- MoSi2-type Au2Al: r²SCAN volume per atom 16 Å3/atom
- trigonal Pt3 S1 Se7 Sn1 in P3m1, #156, neutral O_i defect, 48-atom cell: r²SCAN density of electronic states g(E) within roughly 0.4 eV on either side of the Fermi level 0.114 states/eV per atom
- monoclinic Ag1 F4 Pd1 in C2/c, #15, Cl_F defect (2-fold site), 1 in 16: OFR2 density of electronic states g(E) within roughly 0.4 eV on either side of the Fermi level 0.476 states/eV per atom
- FeRu2Ir8 in Cm: MACE-MPA-0 (machine-learned potential) (remark: not the ground state) polycrystalline shear wave velocity 3.394 km s⁻¹, elastic Debye temperature θ_D 464.0 K
- ZrTi2SnSe8, sheet: PBEsol density of electronic states g(E) within roughly 0.4 eV on either side of the Fermi level 0.299 states/eV per atom
- rhombohedral Mg1 O8 V2 Zn3 in R-3m, #166: r²SCAN ΔH_f -2.2 eV per atom
- cubic Fe1 V2 W1 in Fm-3m, #225, Mn_V defect, 1 in 16: r²SCAN (remark: doubtful: the cells may be in different spin or electronic states, so their differences needn't come from the stated change) net μ_spin per cell 7.392 μB
- tetragonal Np1 Sb1 Se1 in P4/nmm, #129: LDA density of electronic states g(E) within roughly 0.4 eV on either side of the Fermi level 2.151 states/eV per atom, spin polarization near E_F 88.05 %, maximum spin magnetic moment on a single atom 3.705 μB
- orthorhombic C2 N1 Ti3(010) slab in Immm, #71, 8.5 Å film: HSE06 (remark: doubtful: it includes the strain energy of another functional's geometry) surface energy per unit area 1.6 J/m^2
- trigonal Cu2 In1 La1 O4(11-20) slab in P-3m1, #164, 5.4 Å film: r²SCAN ionisation energy 4.1 eV
- tetragonal Ag2 Cu1(001) slab in P4/nmm, #129, 11.1 Å film: PBEsol density of electronic states g(E) within roughly 0.2 eV on either side of the Fermi level 0.286 states/eV per atom
- rhombohedral Be3 Te7 Zn4 in R3m, #160, Bi_Te defect (site 5 of 7), 3.57% Bi: MS1 (remark: doubtful: the moment doesn't fit the electron count, so bands are partly filled on this k-mesh) net μ_spin per cell 0.555 μB, maximum spin magnetic moment on a single atom 0.112 μB